{"formula": "LaCl3(10-10)", "case": "ligand transfer Cl* + H(Me2amd) → Me2amd* + HCl (Me2amd = N,N'-dimethylacetamidinate), which hands Me2amd to a top La atom (originally bonded to 8 Cl), 1.96 nm² cell", "xc": "r²SCAN+rVV10", "nitrogen-lanthanum distance in the transition-state geometry, for the bond that forms [Å]": 2.45, "hydrogen-chlorine distance in the transition-state geometry, for the bond that forms [Å]": 1.50, "H-N separation at the saddle point (bond broken in the reaction) [Å]": 1.32, "Cl-La separation at the saddle point (bond broken in the reaction) [Å]": 4.09, "lower bound on the magnitude of the transition-state imaginary frequency [cm⁻¹]": 82}